formula & method & remark & result \\
\hline
an O vacancy holding one H in amorphous In-Sn oxide (In:Sn = 5:1) & hybrid DFT (HSE06) & a learned potential made the glass; not checked against measurements; the RPA puts such levels lower in energy; some of its traps are shallow in r2SCAN, and may ionise in a larger cell; leaves out sites that trap nothing; at some sites another trap is over 1 eV lower & σ[ε(+1/-1)], site-to-site 0.35 eV; standard deviation of the (+1/-1) charge transition level over sites, after any downhill hop in each charge state 0.47 eV \\
an O vacancy holding one H in amorphous In-Mg oxide (In:Mg = 5:1) & HSE06 (relaxed in HSE06) & a learned potential made the glass; not checked against measurements; the RPA puts such levels lower in energy; only 6 of 12 sites gave a value; leaves out sites that trap nothing; some of its traps are shallow in r2SCAN, and may ionise in a larger cell & σ[ε(+1/-1)], site-to-site 0.34 eV; standard deviation of the (+1/-1) charge transition level over sites, after any downhill hop in each charge state 0.39 eV \\
O-site vacancy in 2:1 In:Al amorphous oxide (cation atomic ratio) & DD-PBE0 & a learned potential made the glass; not checked against measurements; leaves out sites that trap nothing; some of its traps are shallow in r2SCAN, and may ionise in a larger cell & σ[ε(+2/0)], site-to-site 0.44 eV; standard deviation of the (+2/0) charge transition level over sites, after any downhill hop in each charge state 0.23 eV; σ[ε(+2/0)] over sites, both charges kept on one site 0.28 eV \\
one H sitting in an O vacancy of amorphous In-Si oxide having In:Si = 5:1 & hybrid DFT (HSE06) & a learned potential made the glass; not checked against measurements; the RPA puts such levels lower in energy; some of its traps are shallow in r2SCAN, and may ionise in a larger cell; leaves out sites that trap nothing; at some sites another trap is over 1 eV lower & σ[ε(+1/-1)], site-to-site 0.34 eV; standard deviation of the (+1/-1) charge transition level over sites, after any downhill hop in each charge state 0.33 eV \\